| compound | case | method | average in-plane Young's modulus of the sheet [N/m] |
|---|---|---|---|
| BN | 2D sheet | DFT-r2SCAN | 290.7 |
| GeC | 2D sheet | PET-MAD-S 1.6 (machine-learned potential) | 144.0 |
| ordered SnSe₀.₂₅S₁.₇₅ | 2D sheet | DFT (LDA) | 71.30 |
| BiSbTe₃ | 2D sheet | MACE-MPA-0+D3(BJ) (machine-learned potential) | 45.01 |
| ZrSn₂S₆ | 2D sheet | DFT-PBEsol | 56.10 |
| PbSnSeS | 2D sheet | DFT-r2SCAN | 48.51 |
| SnSiS₂Se₂ | 2D sheet | DFT-PBE | 72.84 |
| In₅GaSe₆ | 2D sheet | SevenNet-l3i5 (machine-learned potential) | 40.53 |